According to PBEsol, Pt4Sn3SiS4 in P1 has a formation energy of -0.66 eV/atom.
At the PET-OMat-S (machine-learned potential) level, PbHg2ZnS4 in R3m shows a formation energy of -0.32 eV/atom.
According to HSE06, HfZrNi4B4 in Cmmm has a formation energy of -0.62 eV/atom.
According to LDA, Cd3ZnO4 in I4/mmm (remark: doubtful: it includes the strain energy of another functional's geometry) has a formation energy of -1.28 eV/atom.
At the r2SCAN level, Y4MgAg in P4/mmm shows a formation energy of -0.12 eV/atom.
At the rMS-RPBEl level, HfTiIr2 in Imma shows a formation energy of -0.89 eV/atom.
At the r2SCAN level, PdAl2 in P-62m shows a formation energy of -0.60 eV/atom.
At the MACE-MPA-0 (machine-learned potential) level, SrGdO4 in Cm shows a formation energy of -2.52 eV/atom.
At the r2SCAN level, KLiZrF6 in P312 shows a formation energy of -3.66 eV/atom.
According to r²SCAN+D3(BJ), AlSeI in C2/m has a formation energy of -1.01 eV/atom.
According to r²SCAN+D3(BJ), AgInTe2 in I-42d has a formation energy of -0.34 eV/atom. Experiment gives it a formation enthalpy of -123 kJ/mol.
At the rVV10 level, HfZr2S3Se3 in P3m1 shows a formation energy of -1.50 eV/atom.
According to PBEsol, LaGa3 in Pmmn has a formation energy of -0.57 eV/atom.
According to LDA, Ta3Ge5As in C2 has a formation energy of -0.30 eV/atom.
At the PET-OMAD-S (machine-learned potential) level, PbSnS2 in P4/mmm shows a formation energy of -0.50 eV/atom.
At the r2SCAN level, Y4Te3SeS3 in C2 shows a formation energy of -1.97 eV/atom.
At the HSE06 level, Pt8Pd2ZnHg in I4/mmm shows a formation energy of -0.13 eV/atom.
According to SCAN, Ti2Cd in I4/mmm has a formation energy of -0.12 eV/atom.
At the rev-vdW-DF2 level, Pd6Te3Se in R3 shows a formation energy of -0.32 eV/atom.
According to r2SCAN, YRu in Pm-3m has a formation energy of -0.31 eV/atom.
According to PBEsol, CoAu2AgIn in P3m1 has a formation energy of 0.15 eV/atom.
According to vdW-DF3-opt1, Au2GeS3 in Cc has a formation energy of -0.13 eV/atom.
At the vdW-DF2 level, ZrCdGa2 in P4/mmm shows a formation energy of -0.21 eV/atom.
According to HSE06, Ba2AuN in R3m (remark: doubtful: it includes the strain energy of another functional's geometry) has a formation energy of -0.53 eV/atom.